{"compound": "IrO4Ru", "space_group": "Cmmm", "system": "neutral C in an interstitial position, periodic cell with 24 atoms", "method": "optB86b-vdW", "density of states within about 0.4 eV of the Fermi energy [states/eV per atom]": 0.460}
{"compound": "TaW3Mo2N6", "space_group": "Cm", "method": "GGA-PBEsol", "density of states within about 0.4 eV of the Fermi energy [states/eV per atom]": 0.476}
{"compound": "PdRu4Ti5", "space_group": "P4/mmm", "system": "neutral Pd vacancy, periodic cell with 40 atoms", "method": "BEEF-vdW", "density of states within about 0.4 eV of the Fermi energy [states/eV per atom]": 0.601}
{"compound": "Al4PdRu3", "space_group": "Pmmm", "system": "neutral Pd on the Al site (next to 6 Al, 2 Pd and 6 Ru), periodic cell with 32 atoms", "method": "r²SCAN", "density of states within about 0.4 eV of the Fermi energy [states/eV per atom]": 0.474}
{"compound": "A15 trichromium silicide", "system": "Mg incorporated on the Si sublattice, 1/8 substitution", "method": "HSE06", "density of states within about 0.4 eV of the Fermi energy [states/eV per atom]": 0.495}
{"compound": "Ir2Nb3Ti3", "space_group": "Pmm2", "system": "neutral Ti vacancy (site 2 of 2), periodic cell with 32 atoms", "method": "optB88-vdW", "density of states within about 0.4 eV of the Fermi energy [states/eV per atom]": 0.949}
{"compound": "HfMn2Ga5", "space_group": "C2/m", "method": "r²SCAN", "density of states within about 0.4 eV of the Fermi energy [states/eV per atom]": 0.343, "near-E_F spin polarization [%]": -14.75, "maximum spin magnetic moment on a single atom [μB]": 3.273}
{"compound": "AgAuBaMg2", "space_group": "I4mm", "system": "Y incorporated on the Ba sublattice, 1/5 substitution", "method": "HSEsol", "density of states within about 0.4 eV of the Fermi energy [states/eV per atom]": 0.466}
{"compound": "Cu2Ge4NbV", "space_group": "P4mm", "method": "GGA-PBEsol", "density of states within about 0.4 eV of the Fermi energy [states/eV per atom]": 0.318}
{"compound": "Ba8Sr2Ca", "space_group": "P-1", "system": "neutral Sr vacancy, 33-atom cell", "method": "AM05", "density of states within about 0.4 eV of the Fermi energy [states/eV per atom]": 1.121}
{"compound": "RhTi2", "space_group": "Cmcm", "method": "r²SCAN", "density of states within about 0.4 eV of the Fermi energy [states/eV per atom]": 0.863}
{"compound": "Co2Sc3Zn3", "space_group": "P-62m", "system": "neutral Zn self-interstitial, periodic cell with 24 atoms", "method": "HISS", "density of states within about 0.4 eV of the Fermi energy [states/eV per atom]": 0.516}